Computed values

S diffusion along the coincidence interface of Ir(111) with two sheets of graphene, 13:16 surface unit cell match, twist angle 13.9°, graphene strain -0.5% and -0.5% / RPBE+D4 (remark: the same calculation in r2SCAN missed its lab check; an idealized interface) / substitutional S energy relative to the most stable S site there: 1.28 eV / energy of interstitial or interstitialcy S above the most favourable S configuration there: 0.00 eV